DFT results

SrMg2ReN4 (Pmn21) | DFT-r2SCAN | formation energy -0.81 eV atom⁻¹
NiAu2Sb6 (No. 162) | r2SCAN+rVV10 | formation energy -0.03 eV atom⁻¹
Pd4AuSb (C2/m) | DFT-r2SCAN | formation energy -0.27 eV atom⁻¹
CrFe6B2 (No. 71) | DFT-r2SCAN | formation energy -0.01 eV atom⁻¹
Nd2Cu2O5 (No. 55) | DFT-r2SCAN | formation energy -2.34 eV atom⁻¹
CrPd9Zn2 (No. 123) | DFT-r2SCAN | formation energy -0.27 eV atom⁻¹
AuZn3 (No. 59) | DFT-r2SCAN | formation energy -0.17 eV atom⁻¹; vs experiment: AuZn3 (Pm-3n): formation enthalpy = -93.8 kJ/mol (298 K)
ScRuSb (No. 189) | DFT-r2SCAN | formation energy -0.74 eV atom⁻¹
Sr21Co14O43 (No. 2) | r2SCAN+U | formation energy -2.26 eV atom⁻¹
Sr2MnPt4Ga3 (No. 115) | DFT-r2SCAN | formation energy -0.89 eV atom⁻¹
Li2Sn2S3 (No. 12) | DFT-r2SCAN | formation energy -0.89 eV atom⁻¹
Ta2CoIrSn2 (No. 6) | DFT-r2SCAN | formation energy -0.41 eV atom⁻¹
Rb2Ce(BO3)2 (No. 166) | DFT-r2SCAN | formation energy -2.77 eV atom⁻¹
PbCd2MnCl8 (No. 10) | r2SCAN+U+rVV10 | formation energy -1.39 eV atom⁻¹
FrCaPS4 (No. 11) | r2SCAN+rVV10 | formation energy -1.35 eV atom⁻¹
MgMn3Fe3P4 (No. 187) | DFT-r2SCAN | formation energy -0.44 eV atom⁻¹